WEu3O6Cl3 (P6_3/m, no. 176) / r²SCAN / electrons per atom (filled shells, Eu 5d): 1.1 / band centre from the valence band top (filled shells, Eu 5d): -2.73 eV / electrons per atom (filled shells, Eu 4f): 6.2 / band centre from the valence band top (filled shells, Eu 4f): -0.93 eV / electrons per atom (filled shells, W 5d): 3.0 / band centre from the valence band top (filled shells, W 5d): -4.52 eV
AuIr2Hf2 (P4/mbm, no. 127) / r²SCAN / electrons per atom (filled shells, Hf 5d): 3.0 / band centre from the Fermi level (filled shells, Hf 5d): -3.19 eV / electrons per atom (filled shells, Ir 5d): 8.0 / band centre from the Fermi level (filled shells, Ir 5d): -3.12 eV / electrons per atom (filled shells, Au 5d): 9.6 / band centre from the Fermi level (filled shells, Au 5d): -4.62 eV
ScLaSi (P4/nmm, no. 129) / r²SCAN / electrons per atom (filled shells, Si 3p): 3.2 / band centre from the Fermi level (filled shells, Si 3p): -2.18 eV
Ta2Ca3O8 (Cmce, no. 64) / r²SCAN / electrons per atom (filled shells, Ta 5d): 2.5 / band centre from the valence band top (filled shells, Ta 5d): -2.76 eV / electrons per atom (filled shells, O 2p): 5.0 / band centre from the valence band top (filled shells, O 2p): -1.70 eV
RhGeTe4 (Cmc21) / r²SCAN+rVV10 / electrons per atom (filled shells, Rh 4d): 8.3 / band centre from the Fermi level (filled shells, Rh 4d): -2.75 eV / electrons per atom (filled shells, Ge 4s): 1.6 / band centre from the Fermi level (filled shells, Ge 4s): -8.56 eV / electrons per atom (filled shells, Ge 4p): 2.4 / electrons per atom (filled shells, Te 5s): 1.9
Ba2PdZn4Si3 (P-4m2) / r²SCAN / electrons per atom (filled shells, Si 3p): 4.0 / band centre from the Fermi level (filled shells, Si 3p): -2.45 eV
PdRb2Br3F (Amm2, no. 38) / r²SCAN+rVV10 / electrons per atom (filled shells, Rb 4p): 6.0 / band centre from the valence band top (filled shells, Rb 4p): -9.61 eV / electrons per atom (filled shells, Pd 4d): 8.8 / band centre from the valence band top (filled shells, Pd 4d): -1.53 eV / electrons per atom (filled shells, Br 4p): 5.5 / band centre from the valence band top (filled shells, Br 4p): -1.93 eV
CuY7S5 (Cmcm, no. 63) / r²SCAN / electrons per atom (filled shells, Y 4d): 2.1 / electrons per atom (filled shells, Cu 3d): 9.7 / band centre from the Fermi level (filled shells, Cu 3d): -3.06 eV / electrons per atom (filled shells, S 3p): 4.6 / band centre from the Fermi level (filled shells, S 3p): -5.43 eV
Cu3Au4Ga (Pmma) / r²SCAN / electrons per atom (filled shells, Cu 3d): 9.8 / band centre from the Fermi level (filled shells, Cu 3d): -2.59 eV / electrons per atom (filled shells, Au 5d): 9.7 / band centre from the Fermi level (filled shells, Au 5d): -5.03 eV / electrons per atom (filled shells, Ga 4s): 1.4 / band centre from the Fermi level (filled shells, Ga 4s): -7.23 eV
Ga21Ni10Yb4 (C2/m, no. 12) / r²SCAN / electrons per atom (filled shells, Ga 4s): 1.0 / band centre from the Fermi level (filled shells, Ga 4s): -6.62 eV / electrons per atom (filled shells, Ga 4p): 2.1 / band centre from the Fermi level (filled shells, Ga 4p): -3.73 eV
RbGaBr4 (Pnma) / r²SCAN+rVV10 / electrons per atom (filled shells, Rb 4p): 6.0 / band centre from the valence band top (filled shells, Rb 4p): -9.12 eV / electrons per atom (filled shells, Ga 4s): 0.9 / band centre from the valence band top (filled shells, Ga 4s): -6.92 eV / electrons per atom (filled shells, Ga 4p): 1.6 / electrons per atom (filled shells, Br 4p): 5.4
Bi2CaTeO8 (Cmmm, no. 65) / r²SCAN / electrons per atom (filled shells, Bi 6s): 1.5 / band centre from the Fermi level (filled shells, Bi 6s): -8.92 eV / electrons per atom (filled shells, Bi 6p): 1.2 / band centre from the Fermi level (filled shells, Bi 6p): -4.92 eV / electrons per atom (filled shells, Te 5s): 0.7 / band centre from the Fermi level (filled shells, Te 5s): -10.48 eV
half-Heusler zirconium nickel tin / r²SCAN / electrons per atom (filled shells, Sn 5p): 3.1 / band centre from the valence band top (filled shells, Sn 5p): -2.40 eV
MoWV2 (P4/mmm, no. 123) / r²SCAN / electrons per atom (filled shells, V 3d): 3.9 / band centre from the Fermi level (filled shells, V 3d): -1.59 eV / electrons per atom (filled shells, W 5d): 5.0 / band centre from the Fermi level (filled shells, W 5d): -2.20 eV / electrons per atom (filled shells, Mo 4d): 5.4 / band centre from the Fermi level (filled shells, Mo 4d): -2.09 eV
Cu2La2SrO6 (I4/mmm, no. 139) / r²SCAN+U / electrons per atom (filled shells, La 5d): 1.2 / band centre from the valence band top (filled shells, La 5d): -2.56 eV / electrons per atom (filled shells, La 4f): 0.2 / band centre from the valence band top (filled shells, La 4f): -1.74 eV / electrons per atom (filled shells, Cu 3d): 9.2 / band centre from the valence band top (filled shells, Cu 3d): -3.72 eV
C10H10N4OS (P-1, no. 2) / r²SCAN+rVV10 / electrons per atom (filled shells, N 2p): 3.1 / band centre from the valence band top (filled shells, N 2p): -5.68 eV / electrons per atom (filled shells, S 3p): 4.4 / band centre from the valence band top (filled shells, S 3p): -1.80 eV